1. FeAl (Pm-3m, #221), Ta_Fe center, 1/16 substitution: MGGAC (remark: doubtful) average DOS within approximately ±0.4 eV of the Fermi level 0.518 states/eV per atom, spin polarization near the Fermi level -45.82 %, cell spin magnetic moment 20 μB, largest on-site spin moment 2.342 μB
2. Zr4S7Se (Cm): PET-OMat-S+D3(BJ) (machine-learned potential) bulk modulus K 42 GPa